DFT results

| Formula | Symmetry | Theory | Remark | Result |
|---|---|---|---|---|
| PbBi2S4 | No. 166 | LDA | - | m_e* 0.19 m_0 |
| LuInGa2N4 | No. 156 | PET-OMat-S (machine-learned potential) | - | volume 14.1 Å3/atom |
| In2PAs | R3m | PET-OMat-S (machine-learned potential) | without LO-TO splitting | highest Γ-point phonon frequency 304 cm-1 |
| Pb3Sc4O9 | R-3 | r2SCAN+rVV10 | - | volume 13.7 Å3/atom |